Calculated properties

When the ligand transfer F* + Htfac → tfac* + HF (tfac = trifluoroacetylacetonate), which hands tfac to a top Li atom (originally bonded to 5 F) on (100) LiF (1.18 nm^2 surface supercell) is calculated with ωB97M-V//r2SCAN+rVV10 (remark: not checked against measurements; the ligand ends on another atom), the reaction energy ΔE = E(separated products) − E(separated reactants) is 0.81 eV.

We ran one-shot HSE06 on r2SCAN+rVV10 orbitals and geometries on an isolated slab with 6 metal-atom layers built from bulk ferroelectric Pca21 Hf0.5Zr0.5O2 in the (100) orientation (polar axis c, Hf and Zr in alternate planes, 1×2 cell, bare, doped with 1 Y for Hf and 1 interstitial H per 51 Å² cell, dopants in the middle layers) (remark: not checked against measurements; the doped film is only metastable; the k-mesh can miss a band edge) and found that its surface ionization energy, face with the higher undoped-film vacuum level is 8.28 eV, its ionization potential, face with the lower vacuum level before doping is 8.42 eV, its electron affinity at the face with the higher vacuum level before doping is 2.89 eV, its electron affinity of the surface that had the lower vacuum level before doping is 3.03 eV and its calculated VBM–CBM gap (counting any surface states) is 5.4 eV.

When the reaction Al(CH3CH(CH2)CH3)(dmap)* → Al(dmap)* + CH3CH(CH2)CH3* on Al/Cu-terminated η2-CuAl(001) (axes b < c < a) (dmap: 1-dimethylamino-2-propoxide) is calculated with rev-vdW-DF2, the Al-C separation at the saddle point for the dissociating bond is 2.79 Å, the TS imaginary mode frequency with a frozen slab (absolute value) is 40 cm-1, the net adsorbate charge at the transition state from Bader analysis is -0.22 e and the zero-point energy contribution to the forward activation barrier is -0.04 eV.

When the reaction Ru(C2H5)Cp(CO)2* + O* → Ru(C2H4)Cp(CO)2* + OH* on Ru(10-15) is calculated with harmonic transition-state theory on RPBE//rev-vdW-DF2 (remark: an adsorbate's ring lies on the surface, and has nearly left its metal), the log10 of the reverse rate constant in s⁻¹ at 300 °C, per site at unit coverages is -13.8.

When an O atom (bonded to 1 Zn at 1.99 Å and 3 In at 2.15 to 2.22 Å; 3.2 Å from the defect's centre; 3.0 Å into the amorphous InGaZnO4 from the interface) at an O vacancy with added N (charge +1; 0.1 Å into the amorphous InGaZnO4 from the interface) in a stack of a-Al2O3/a-InGaZnO4 stack is calculated with HSE06 ΔSCF (remark: atoms' shifts narrowly missed their lab check; one small model of the interface; includes a wider rearrangement of the stack), the O 1s XPS peak shift toward higher binding energy from the average position inside the amorphous InGaZnO4 before the defect is introduced is -0.08 eV.

When cubic BAs in F-43m (relaxed shear on the (111) plane in the [11-2] direction at a fixed hydrostatic pressure of −2 GPa, stress and strain measured from equilibrium at that pressure) is calculated with HSE06 on r2SCAN geometries (remark: not checked against measurements; another distortion may set in much earlier), the ideal shear strength (estimated at the r2SCAN peak strain) is 21.6 GPa.

When the reaction O-H* + NbCl5 → O-NbCl4* + HCl (first ligand exchange) on (-111) surface of monoclinic HfO2, hydroxylated with 2.3 terminal and 2.3 bridging OH per nm² (slab area 1.31 nm² per cell) is calculated with r2SCAN+rVV10 (remark: not checked against measurements; includes a rearrangement of the surface; other bonds change too), the reactant Ead (negative for exothermic adsorption) is -3.03 eV.

We ran DD-PBE0 on HSE06 geometries on Re on Ga's site in wurtzite GaN in P63mc (charge +1, spin 1/2, about Cs symmetry, nucleus: Ga with 4 N at 1.94 to 1.98 Å, 3.28 Å from the atom with the most spin, mean of 2 alike) (remark: the isotropic part lacks core polarization) and found that its ⁶⁹Ga isotropic hyperfine coupling is 41.2 MHz and its ⁶⁹Ga anisotropic hyperfine parameter b (A∥ = a + 2b) is 3.51 MHz.

We ran RPBE at r2SCAN's lattice on a pair made of a F substitutional on C and a Sc substitutional on Si (F(C)–Sc(Si)) in 4H-SiC in P63mc (4H polytype, charge -1, C1 symmetry, atom: the defect's F, with 1 Si and 1 Sc as neighbours) and found that its Einstein wavenumber ν̃_E in the stiffest direction with the remaining atoms held fixed is 687 cm-1.

When a Ga atom (bonded to 5 O; 2.42 Å from the defect) at interstitial H (charge -1; as a hydroxyl; nearest metals Ga at 2.4 Å, Ga at 2.5 Å, In at 2.5 Å, Ga at 3.3 Å and Ga at 3.5 Å) in amorphous indium gallium zinc oxide with an atomic ratio of In:Ga:Zn = 1:4:1 is calculated with LAK on r2SCAN geometries (remark: such values missed their lab check; a learned potential made the glass; the structure isn't a minimum in HSE06; metals trap two of the electrons, and in HSE06 such forms are almost never as stable as charge +1; includes a lasting rearrangement of the glass), the ⁷¹Ga QCC (C_Q) is -10.3 MHz.

When the reaction AlH3(N(CH3)3)* → AlH2(N(CH3)3)* + H* on Al-terminated Al3Ta(110) precovered with 3.6 N(CH3)2 per nm² (1.4 nm² cell) is calculated with harmonic transition-state theory on r2SCAN+rVV10//rev-vdW-DF2 (remark: the same calculation in rev-vdW-DF2 missed its lab check on clean surfaces' barriers; an adsorbed state may be short-lived; the layer rearranges into a higher form than its reference, and a lower one may exist; only an estimate, as no saddle converged; may be too fast, as any rise to the separated fragments isn't counted), the log10(k1/s⁻¹), forward step, T = 200 °C is 12.7, the log10(k1/s⁻¹), forward step, T = 300 °C is 12.2 and the log10(k1/s⁻¹), forward step, T = 400 °C is 11.8.

When single-layer SnS-type SnSiSe2 with upper Si/Se and lower Sn/Se atoms (coherent polarization switching at fixed lattice, s = path length over all atoms) is calculated with r2SCAN+rVV10 (remark: not checked against measurements; the gap closes away from the polar form, so it's sensitive to the k-mesh), the energy at reaction coordinate s = 2.36 Å with respect to the initial structure is 620.1 meV per 4-atom cell, the energy at reaction coordinate s = 2.85 Å with respect to the initial structure is 173.0 meV per 4-atom cell and the energy at reaction coordinate s = 3.16 Å with respect to the initial structure is 0.0 meV per 4-atom cell.

We ran r2SCAN+rVV10//rev-vdW-DF2 on the reaction cyclo[C(CH2CH)CHCHCHCH]* → cyclo[C(CH2C)CHCHCHCH]* + H* on Ir(100) (remark: not checked against measurements) and found that its reaction energy at infinite separation of the adsorbed species is -0.25 eV.

We ran PBEsol + defect scattering theory on an additional atom of aluminum in cubic Al3Li in Pm-3m (Li-site kick-out, with the displaced Li kept in the cell) (remark: not checked against measurements; less reliable, as a host atom has left its site) and found that its dilute-limit defect resistivity per at.% is 4.13 μΩ cm per at.%.

When an Ir interstitial defect (Ir(i)) in sapphire (Al2O3) (charge 0, spin 1/2, about C1 symmetry, nucleus: O with 4 Al at 1.90 to 2.00 Å and 1 Ir at 2.48 Å, 2.48 Å from the atom with the most spin) is calculated with r2SCAN on HSE06 geometries (remark: this charge is never the stable one), the Voronoi spin population of the atom is 0.059 electrons.

We ran HSE on a Si dangling bond (backed by two Si and one Ge, a model of the Pb1 centre) with P in place of the Si near the interface of SiO2 on fully strained Si0.75Ge0.25(001) (a∥ = a_Si) (1.0 Å from interface 1 on the Si0.75Ge0.25 side) (remark: one site in one model) and found that its net spin moment, q = 0 is 0.00 μB, its shortest bond distance from the P atom, to a neighbouring Si, charge state 0 is 2.253 Å and its q_IAO(P), charge state 0 is -0.29 e.

We ran r²SCAN on polar orthorhombic (Pca21) ZrO2 with Al on 12.5% of the cation sites and compensating vacancies on 3.12% of the O sites, with the dopants clustered on neighbouring sites (stress-free, Zr28Al4O62 cell, single domain, axis 1 the long one and 3 along the polarization as counted from fluorite) (remark: not checked against measurements) and found that its stiffness matrix element C44 is 70 GPa, its stiffness matrix element C55 is 29 GPa and its stiffness matrix element C66 is 88 GPa.

We ran RPBE//rev-vdW-DF2 on the reaction NiCp(NO)* → Ni(cyclo[CCHCHCHCH])(NO)* + H* on Al/Ni-terminated NiAl(110) precovered with 3.0 (Cp) per nm² (1.64 nm² cell) (remark: the clean surface's cell may differ in width) and found that its coverage-induced shift of the transition-state energy from its clean-surface value, both relative to the gas phase is 1.20 eV.

We ran r2SCAN with HSE06 band edges on an Al substitutional on Ti (Al(Ti)) in rutile TiO2 (remark: a further charge may be stable; this method missed its lab check) and found that its most positive thermodynamically stable charge state is 1 e and its lowest thermodynamically stable charge state is -1 e.

When gaseous Se(tBu)Cl (name: (tert-butyl)chloroselenium) is calculated with binary-encounter-Bethe (BEB) theory on G0W0 levels//ωB97X-D3(BJ) (remark: not checked against measurements), the total ionization cross section at an incident electron energy of 70 eV is 19.6 Å², the total ionization cross section at an incident electron energy of 100 eV is 18.7 Å², the total ionization cross section at an incident electron energy of 200 eV is 14.4 Å², the total ionization cross section at an incident electron energy of 500 eV is 8.20 Å² and the total ionization cross section at an incident electron energy of 1000 eV is 4.92 Å².

We ran r2SCAN-D4//ωB97X-D3(BJ) on the gas-phase insertion reaction of SiHCl with RhH(CO)4 giving Rh(SiH2Cl)(CO)4 (remark: the same calculation in ωB97M-V missed its lab check on transition metals' reaction enthalpies) and found that its 298 K reaction enthalpy is -253.1 kJ mol⁻¹.

We ran TASK on r2SCAN geometries on GaN (P63mc) with Zr on 2.78% of the Ga sites (1.2×10²¹ cm⁻³) (periodic array of neutral dopants, at the undoped r2SCAN lattice, no spin-orbit coupling) (remark: the same calculation in HSE06 missed its lab check) and found that its BM shift (undoped host, RBA, same electron density n) is 1.516 eV, its optical effective mass of the undoped host in the rigid-band approximation at the same electron concentration is 0.445 m_0 and its unscreened Drude plasma frequency of the pure host with equivalent rigid-band electron doping is 1.95 eV.

When an As interstitial defect (As(i)) in rhombohedral ZnInGaO4 in R3m (ordered host, 1×10²⁰ defects per cm³ in charge state +3, excluding free-carrier scattering) is calculated with PBEsol (partly with r2SCAN force constants) + T-matrix and Boltzmann transport (remark: the same calculation in r2SCAN missed its lab check on dopants that give free carriers; the defect's scattering is probably a little low; the real, disordered material conducts heat much less well; rough, as an atom is too loosely held to be harmonic), the average phonon-defect scattering rate at 0.5 THz is 0.83 ns⁻¹, the average phonon-defect scattering rate at 1 THz is 11 ns⁻¹, the average phonon-defect scattering rate at 1.5 THz is 74 ns⁻¹, the average phonon-defect scattering rate at 2 THz is 100 ns⁻¹, the average phonon-defect scattering rate at 3 THz is 150 ns⁻¹ and the average phonon-defect scattering rate at 4 THz is 140 ns⁻¹.

When a free-standing 1.06 nm thick (110) film of OsAl in Pm-3m (5 atomic layers) is calculated with r²SCAN (remark: not checked against measurements), the excess energy with respect to bulk at 0 K is 0.420 eV/atom and the excess energy per unit nominal surface area at 0 K is 2.65 J m⁻².

We ran r2SCAN+rVV10 with HSE06 band edges on a Ga substitutional on Bi (Ga(Bi)) in rhombohedral Bi2Se3 (at the chemical-potential limit giving the lowest formation energy, Δμ(Ga) = -1.24 eV, Δμ(Bi) = -0.6 eV (elemental references)) (remark: not checked against measurements) and found that its defect formation energy of the 0 charge state for EF at the valence band edge is 0.67 eV, its defect formation energy of the -2 charge state for EF at the valence band edge is 2.93 eV and its formation energy (EF = Eg/2) is 0.67 eV.

When C on O's site next to Sc on Zr's site in monoclinic ZrO2 in P21/c (charge +1, spin 1, on the O site with 3 Zr at a mean 2.09 Å, about C1 symmetry, nucleus: Zr with 6 O at 2.10 to 2.23 Å and 1 C at 2.37 Å, 2.37 Å from the atom with the most spin) is calculated with HSE, the CQ(⁹¹Zr) is -38.9 MHz, the asymmetry of the EFG tensor is 0.14, the Voronoi spin population of the atom is 0.087 electrons, the spin-up minus spin-down s occupation in the atom's PAW sphere is 0.015 electrons, the p-orbital spin population in the atom's PAW sphere is 0.006 electrons and the Nd↑ − Nd↓ in the atom's PAW sphere is 0.049 electrons.

We ran harmonic transition-state theory on r2SCAN+rVV10//rev-vdW-DF2 on SiH2Cl2* dissociation to SiHCl2* and H* on CH3CH(CH3)O-precovered (4.4 nm⁻²), Si-terminated C54-TiSi2(111) (cell cross-section 1.36 nm^2) (remark: the same calculation in rev-vdW-DF2 missed its lab check on clean surfaces' barriers; the surface itself rearranges; the layer rearranges into a lower form than its reference; an adsorbed state may be short-lived; the layer has a lower arrangement that the search missed; counts from the reactant's rearranged layer; the top may be too high, as its layer is in a higher form than the reactant's; the search may have missed a lower arrangement of the layer; getting through the layer probably has a higher barrier) and found that its log10(k1/s⁻¹), forward step, T = 200 °C is -0.4, its log10(k1/s⁻¹), forward step, T = 300 °C is 1.6 and its log10(k1/s⁻¹), forward step, T = 400 °C is 3.0.

When Mg:Hf0.75Zr0.25O2 in the antipolar Pbca phase, 3.12 cation% Mg, with compensating V_O on 1.56% of O sites (stress-free, Hf23Zr8MgO63 SQS supercell, one configuration) is calculated with HSE06 on r2SCAN+rVV10 geometries (remark: not checked against measurements), the ΔE relative to the polar Pca2_1 phase is -10.8 meV per formula unit.

We ran r2SCAN ΔSCF on r2SCAN+rVV10 geometries on a C atom (in a molecule with no bond to the surface; bonded to 2 H, O and C) of intact adsorbed BuOH on trimethylsilylated α-cristobalite SiO2(101) (2.4 OSiMe3/nm², 2.4 OH/nm²) (at a coverage of 0.61/nm²) (remark: not checked against measurements; one of several forms of this termination) and found that its core-level C 1s binding-energy shift (relative to C bonded to 2 H, O and C in gaseous BuOH) is -1.08 eV, its initial-state part of the C 1s shift (relative to C bonded to 2 H, O and C in gaseous BuOH) is -0.04 eV and its final-state (screening) part of the C 1s shift (relative to C bonded to 2 H, O and C in gaseous BuOH) is -1.04 eV.

We ran HSE on interstitial O near the interface of GeO2 on Ge(001) (1.2 Å into the Ge from interface 1, bonded to 2 Ge at charge 0, bonded to 2 Ge at charge -2) (remark: one site in one model; a metastable level; its rebonding leaves an atom further out short of a bond; not converged with the cell's size; its depth differs with its charge; this method missed its lab check) and found that its trap energy ET − EV for the -1/-2 transition, referenced to the Ge valence band is 0.50 eV, its Ec − E(-1/-2), Ge is 0.17 eV, its thermodynamic charge-state transition energy (-1/-2) measured from the valence band top of amorphous GeO2 is 4.04 eV and its trap level (-1/-2) below EC of a-GeO2 is 1.14 eV.

We ran r²SCAN on a Ga atom (bonded to 4 O; 3.66 Å from the defect) at interstitial H (charge -1; as H on metal; nearest metals Ga at 1.6 Å, Ga at 2.0 Å, Ga at 3.1 Å, Ga at 3.6 Å and Ga at 3.6 Å) in amorphous form of Ga2O3 (remark: not checked against measurements; a learned potential made the glass; usually not the lowest form at this charge; without the cell's charged background, about 0.2 eV higher per unit of positive charge; with the core hole its sign may differ) and found that its Ga 1s BE shift (initial state only) vs. mean Ga BE of the defect-free film is 0.30 eV and its Ga 1s binding energy shift without final-state effects, relative to the same atom in the absence of the defect is -0.16 eV.

We ran PBEsol on r2SCAN geometries on Ir on Ta's site in Ta2C in P-3m1 (rich limits set by the pure elements or spontaneous vacancies, ignoring other compounds) (remark: not checked against measurements) and found that its solution energy of Ir under Ta-rich conditions, relative to bulk Ir is 1.75 eV and its solution energy of Ir under C-rich conditions, relative to bulk Ir is 0.75 eV.